DFT results

RPBE//rev-vdW-DF2 gives scission of surface-bound CH2CH into surface-bound CH2 and CH on Ru(10-11) an energy barrier for the surface reaction from the adsorbed initial state of 0.81 eV.
rev-vdW-DF2 gives an adlayer of CH3C on Al/Ni-terminated NiAl(110) (0.94 nm² cell) a work function for an areal density of 4.3 adsorbates per nm² of 4.14 eV, a mean net charge per adsorbate from Bader analysis, coverage 4.3 per nm² of -1.18 e, a work function for an areal density of 5.3 adsorbates per nm² of 4.05 eV, a mean net charge per adsorbate from Bader analysis, coverage 5.3 per nm² of -1.13 e, a work function for an areal density of 6.4 adsorbates per nm² of 3.95 eV and a mean net charge per adsorbate from Bader analysis, coverage 6.4 per nm² of -1.10 e.
DFT-r2SCAN gives the Frank partial of interstitial type in BP (F-43m, no. 216) (b = 1/3⟨111⟩, line direction ⟨110⟩, stacking fault on (111), lowest-energy core structure found, dislocation dipole array with core separation 16 Å) (remark: not checked against measurements) a (ΔV/V_bulk)_min of the atomic Voronoi cells at the P core of -13.5 % and a maximum change in atomic Voronoi volume relative to bulk at the P core of 18.3 %.
DFT (LDA) predicts that silicon-doped Hf0.5Zr0.5O2 in the polar Pca2_1 phase, Si on 6.25% of cation sites (zero pressure, single Hf15Zr15Si2O64 SQS realization, uniform (no nucleation or domain walls) switching through the tetragonal phase) (remark: not checked against measurements; the tetragonal structure is distorted) has a barrier height for polarization switching of 19.1 meV per formula unit, a ΔE(reversed − initial), same dopant site occupancy of 4.2 meV per formula unit and a half the switched polarization along c of 46.1 μC/cm².
harmonic transition-state theory on rev-vdW-DF2 predicts that the reaction Al(iPr-amd)I* → AlI* + iPr-amd* on Al/Co-terminated CoAl(110) (iPr-amd: N,N'-diisopropylacetamidinate) (remark: this method missed its lab check on barriers; the program warned about an electronic state; the barrier may be far too high, as the path may not begin at the reactant's lowest pose) has a log10 of the backward rate constant in site⁻¹ s⁻¹ at 300 °C and unit coverages of 8.6.
r2SCAN on r2SCAN+rVV10 geometries predicts that a surface O atom (bonded to 2 Si, and to C of the adsorbate; 1.8 Å below the adsorbate-free surface's top heavy atom) beside intact adsorbed CH2 on α-cristobalite SiO2(101) surface with 4.9 single silanol groups per nm² (adsorption density 0.61 nm⁻²) (remark: at best metastable, as a reacted form is lower) has an initial-state Bader charge of O (no core hole) of -1.46 e and a Bader charge of O with the core hole (hole charge included) of -0.87 e.
LAK on r2SCAN+rVV10 geometries predicts that Ta-substituted 2H-WS2 (P63/mmc, 4.17% of W replaced, N_Ta = 7.7×10²⁰ cm⁻³) (layered bulk, periodic dopants (q = 0), undoped r2SCAN+rVV10 cell, w/o SOC) (remark: the same calculation in HSE06 missed its lab check) has a calculated dopant-induced band-gap change ΔE_g between host-derived band edges of -0.052 eV.
DFT-r2SCAN gives an O atom (neighbours Zn at 1.91 Å (which has 4 O), In at 2.06 Å (5 O), In at 2.10 Å (5 O); 2.82 Å from the defect) at interstitial H (charge -1; as H on metal; nearest metals Zn at 1.6 Å, In at 2.0 Å, Ga at 2.9 Å, Ga at 3.1 Å and In at 3.3 Å) in amorphous InGaZnO4 with a low mass density of 5.24 g cm⁻³ (remark: such values missed their lab check; a learned potential made the glass; usually not the lowest form at this charge; the sign means little, as η is near 1) a ¹⁷O C_Q of 2.33 MHz and an electric field gradient asymmetry parameter of 0.88.